PBEsol on HSE06 geometries predicts that Ga on Al's site in α-Al2O3 [R-3c] (charge +1, spin 1/2, about C1 symmetry, nucleus: Al with 6 O at 1.84 to 1.96 Å, 1.93 Å from the atom with the most spin) (remark: the isotropic part lacks core polarization) has an isotropic ²⁷Al hyperfine coupling a of -10.0 MHz and an axial ²⁷Al hyperfine coupling b (A∥ = a + 2b) of 0.55 MHz.